compound  case  method  remark  result
monoclinic HfO2  (Sn_Hf–Ta_Hf) defect complex, overall spin moment 1 μB when the defect charge is -2, 2 μB when it is -3  DD-r2SCAN  the pair isn't bound at some charges; such values missed their lab check  vertical electron photoionization energy of the defect in charge state -3 1.48 eV
4H-SiC (P63mc) at a substitutional Be doping level of 7.6×10²⁰/cm³ (1.56% of Si lattice sites)  neutral dopants periodically arranged on hexagonal sites (4 C neighbors, symmetry 3m), undoped lattice constants from r2SCAN, SOC omitted  LAK on r2SCAN geometries  not checked against measurements; another form is close in energy, and other methods may prefer it; its carriers are neither clearly free nor bound  change in CBM energy due to doping, with the host atom cores as reference 0.073 eV; Bloch character retained by the conduction band edge 99 %; fraction of the conduction band edge state on beryllium 0.1 %; conduction band edge spin splitting (minority minus majority) 0.004 eV
clean diamond(100) in the symmetric-dimer (2×1) structure  C atom (in CH3; bonded to 3 H, and to C of the surface) of reacted SiMe3(NMe2) (split into C4H12NSi (on C) and CH3 (on C)), at a coverage of 0.99/nm²  PBEsol ΔSCF on r2SCAN+rVV10 geometries  its lab check passed, but had no case like this; other products may be lower  C 1s core ionization energy (relative to the vacuum level of the surface with no adsorbate, calibrated using one experimental peak) 289.82 eV; C 1s core-level shift with respect to the substrate line -1.24 eV
amorphous 2:3:1 indium-gallium-zinc oxide  O atom (neighbours Ga at 1.83 Å (which has 4 O), Zn at 1.96 Å (4 O), In at 2.13 Å (6 O); 2.18 Å from the defect) at an O vacancy holding one H (charge +1; as H on metal; the missing O was bonded to 1 In, 2 Ga and 1 Zn; nearest metals Ga at 2.0 Å, Zn at 2.1 Å, In at 2.3 Å, Ga at 2.4 Å and Ga at 3.4 Å)  LAK ΔSCF on r2SCAN geometries  not checked against measurements; a learned potential made the glass; includes a lasting rearrangement of the glass; without the cell's charged background, about 0.2 eV higher per unit of positive charge  O 1s BE shift vs. mean O BE of the defect-free film -0.28 eV
outward migration of atomic boron at the silicon-terminated (10-12) surface of NbSi2  1.0 B/nm², most stable site at 2.15–4.3 Å depth → most stable site at depth ≤ 2.15 Å  RPBE + harmonic transition-state theory on rescaled rev-vdW-DF2 geometries and vibrations  not checked against measurements; the saddle leads to a state with a displaced host atom  log10 of the rate coefficient in 1/s at 200 °C -0.1; log10 of the rate coefficient in 1/s at 300 °C 2.3; log10 of the rate coefficient in 1/s at 400 °C 3.9
the aqueous cleavage of the Si-N bond of SiH(OH)2-NHSiH3 (a cluster model of silicon nitride) by two HF  3 further explicit waters, etchant at 1 mol/L, its parts already together, associative path  DLPNO-CCSD(T)/CBS//B3LYP-D4 plus ωB97M-V/SMD solvation  this method missed its lab check; ωB97M-V's Si-N barriers are far below those from measured etch rates  Δ‡G at 25 °C (greatest increase from the reactants or any preceding local minimum) 53.5 kJ mol⁻¹; log10 k (Eyring, per bond, k in s⁻¹, 25 °C, 1 M preassociated etchant) 3.4
the reaction CH3OH* → CH3* + OH* on Ir(111) precovered with 9.7 O per nm²  1.03 nm² cell  optB88-vdW//rev-vdW-DF2  the same calculation in rev-vdW-DF2 missed its lab check on clean surfaces' barriers; the layer rearranges into a higher form than its reference, and a lower one may exist; the barrier may be too high, as the path starts above the reactants' lowest state; the search may have missed a lower arrangement of the layer  activation energy from the adsorbed reactant 2.30 eV; reverse Ea relative to isolated adsorbed products 1.56 eV
gas-phase dissociative ionization e⁻ + SiCl2(SMe) → SiCl2 + SMe⁺ (rearranged) + 2 e⁻  -  ωB97M-V//ωB97X-D3(BJ)  not checked against measurements  0 K thermochemical threshold energy 9.62 eV